{"compound": "CoAl2SO8", "space_group": "Cmmm, no. 65", "system": "-1.6% biaxial strain in the (001) plane", "method": "PBEsol", "remark": "doubtful: two programs disagree under PBEsol", "energy relative to the unstrained cell [meV/atom]": 6.322}
{"compound": "Ir3NiGe4 (iridium nickel germanide)", "space_group": "Pm, no. 6", "method": "BEEF-vdW", "remark": "doubtful: it includes the strain energy of another functional's geometry", "energy of formation [eV per atom]": -0.28}
{"compound": "BiFe2F9 (bismuth iron fluoride)", "space_group": "P321, no. 150", "system": "on the lattice of BiCo2F9", "method": "PBEsol+DMFT", "largest lasting moment of a d shell in the paramagnet [μB]": 4.803, "largest instantaneous moment of a d shell [μB]": 4.821}
{"compound": "LaPt3Ge (lanthanum platinum germanide)", "space_group": "P4mm, no. 99", "method": "r²SCAN", "energy of formation [eV per atom]": -1.02}
{"compound": "CdMgSe2", "space_group": "Pmmn", "method": "vdW-DF2", "remark": "doubtful: the gap is so narrow that the bands may be crossed or inverted", "calculated smallest direct gap [eV]": 0.440}
{"compound": "Sr2TiIrO6 (strontium titanium iridium oxide)", "space_group": "C2/m, no. 12", "method": "r²SCAN", "energy of formation [eV per atom]": -2.66}
{"compound": "Ag2AsOF5", "space_group": "Imm2, no. 44", "system": "-1% biaxial strain in the (001) plane", "method": "r²SCAN", "onset of strong absorption (10 per μm) [eV]": 5.752, "reflectance at 589 nm [%]": 5.568, "refractive index at 589 nm": 1.617, "extinction coefficient at 589 nm": 0.028, "refractive index at 193 nm": 1.756, "extinction coefficient at 193 nm": 0.252}
{"compound": "H8TiN2F6", "space_group": "P-3m1, no. 164", "system": "at 2 GPa", "method": "r2SCAN+D3(BJ)", "median energy of the optical transitions [eV]": 12.39}
{"compound": "Sc2InS (scandium indium sulfide)", "space_group": "R-3m, no. 166", "method": "LDA", "energy of formation [eV per atom]": -1.40}
{"compound": "MgCd3SeTe3", "space_group": "P3m1", "method": "HSE06", "calculated smallest direct gap [eV]": 1.438, "median energy of the optical transitions [eV]": 5.535}
{"compound": "Pt-Pd compound PtPd8", "space_group": "I4/mmm, no. 139", "method": "PBEsol", "density of states within about 0.2 eV of the Fermi level [states/eV per atom]": 2.082}
{"compound": "TaSn3S8 (tantalum tin sulfide)", "space_group": "P-3m1, no. 164", "system": "-1.5% biaxial strain in the (0001) plane", "method": "MS2", "calculated band gap [eV]": 0.00}
{"compound": "Ta2SnO6 (tantalum tin oxide)", "space_group": "C2/m, no. 12", "system": "-1.6% biaxial strain in the (001) plane", "method": "r²SCAN", "mean electron mass [electron masses]": 0.96}
{"compound": "Ni2MnSb", "space_group": "Pm-3m", "system": "-2.4% biaxial strain in the (001) plane", "method": "PBEsol", "net moment [μB per atom]": 1.05, "lab value": "unstrained Ni2MnSb (Fm-3m): saturation moment per atom 0.825 μB"}
{"compound": "Sr2CaMgCu4Sb4", "space_group": "C2/m", "method": "PET-OMat-S (machine-learned potential)", "volume [Å³ per atom]": 23.8}
{"compound": "Co-Pt compound CoPt3", "space_group": "P4/nmm, no. 129", "method": "BEEF-vdW", "density of states within about 0.2 eV of the Fermi level [states/eV per atom]": 1.390, "spin polarisation near the Fermi level [%]": -20.01}